Simulation summary

MgCN2 [R-3m], -2% uniaxial strain along [0001] by PET-OMat-S (machine-learned potential) => volume 11.1 Å³/atom
YAu<sub>4</sub>Ag<sub>2</sub> [I4/mmm], -2% isotropic strain within the (001) plane by DFT (r2SCAN) => volume 19.0 Å³/atom
Sr<sub>3</sub>ZrTi<sub>2</sub>O<sub>9</sub> [P-3m1] by rigid-ion Morse (force field) => volume 12.8 Å³/atom
CH<sub>4</sub>N<sub>2</sub>Se [P4/nmm], under 1 GPa pressure by r2SCAN+D3(BJ) => volume 11.3 Å³/atom
CsGeSbI<sub>6</sub> [P-31c] by DFT (r2SCAN) => volume 50.6 Å³/atom
Ca<sub>2</sub>HfTiO<sub>6</sub> [I4/m] by DFT (r2SCAN) => volume 12.0 Å³/atom
TaNbN2 [Pm], Pm order with 42% unlike pairs by DFT (r2SCAN) => volume 11.4 Å³/atom
AuBiS [P1] by PET-OMat-S (machine-learned potential) => volume 28.5 Å³/atom
NbGaF<sub>3</sub> [Pm-3m] by r2SCAN-L => volume 15.3 Å³/atom
VNO<sub>2</sub>F<sub>6</sub> [Cmmm] by HSE06+D3 => volume 13.0 Å³/atom
NiPd3InBi [P3m1] by DFT (r2SCAN) => volume 17.0 Å³/atom
HfZrSiO<sub>6</sub> [P3m1] by DFT (r2SCAN) => volume 9.9 Å³/atom